Calculated properties

crystal; space group; functional; remark; net magnetic moment μ [μB/atom]
Co2ReO7H3; P-3; r²SCAN+U+rVV10; the magnetic order is undecided; 0.5
LiBa2WO6; Fm-3m; r2SCAN; -; 0.1
tantalum iridium carbide (Ta4IrC3); P6_3/mmc; r2SCAN; -; 0.0
Y2LiKGe2S6; R-3; r²SCAN+rVV10; -; 0.0
Ir-Pd-Pt-Cu compound IrPd12Pt12Cu7; P4/mmm; r2SCAN; -; 0.0
Cs-Zr-Al-Bi compound Cs2Zr11Al3Bi2; I4/mmm; r2SCAN; -; 0.0
Pd7IrS8; P-4; r2SCAN; -; 0.0
zirconium iridium oxide (Zr24IrO47); P1; PBEsol; -; 0.0